{"formula": "A15 tungsten (311)", "case": "5.9 Å film", "xc": "HSE06", "remark": "doubtful: it includes the strain energy of another functional's geometry", "γ_surf [J/m2]": 4.0, "measured": "W (bcc, Im-3m): mean surface energy 2.8 J/m²"}
{"formula": "trigonal In₆N₃PAs₂ (101̄0)", "sg": "P31m, #157", "case": "11.5 Å film", "xc": "r2SCAN+D4", "γ_surf [J/m2]": 0.3}
{"formula": "CoSi", "sg": "Pnma", "case": "(100) surface, 5.3 Å film", "xc": "r2SCAN", "γ_surf [J/m2]": 2.7}
{"formula": "Rh2Zn", "sg": "I4/mmm", "case": "(001) surface, 16.4 Å film", "xc": "PET-OMAD-S (machine-learned potential)", "γ_surf [J/m2]": 2.8}